Formula & Space group & Method & Remark & Result \\
\hline
calcium scandium gallium sulfide (CaScGaS$_{4}$) & Imma, no. 74 & r²SCAN & - & constant-volume specific heat capacity at 298 K 0.558 J/g·K \\
potassium gold arsenide (K$_{5}$AuAs$_{2}$) & P6$_{3}$/mmc, no. 194 & r2SCAN+rVV10 & has imaginary modes; without LO-TO splitting & top zone-centre optical mode 222 cm⁻¹ \\